First-principles data

Crystal, System, Method, Remark, Result
rock salt Al0.67Sc0.33N with Ca on 8.33% of the cation sites and O on 8.33% of the anion sites, "stress-free, one quasi-random Al28Sc16Ca4N44O4 cell", r2SCAN+rVV10, -, volume per cation site 19.73 Å³
post-reaction complex in the gas-phase reaction of MoF6 with Si(NH2)4 to give Mo(NH2)F5 and SiF(NH2)3, singlet; second reactant: a molecular model of an amino group; surface modeled: silicon nitride, ωB97M-V//ωB97X-D3(BJ), not checked against measurements, "H(298 K) − ΣH(free reactants, 298 K) -106.0 kJ/mol"
gas-phase dissociation InH2(OMe)⁺ → InH(OMe) + H⁺, -, ωB97M-V//ωB97X-D3(BJ), not checked against measurements, E_diss at 0 K 7.70 eV
dissociation of CH2CHCH* into CHCHCH* and H* on Si-terminated hexagonal MoSi2(10-11), -, r2SCAN+rVV10//rev-vdW-DF2, the same calculation in rev-vdW-DF2 missed its lab check, barrier height from the adsorbed reactant to the transition state 0.59 eV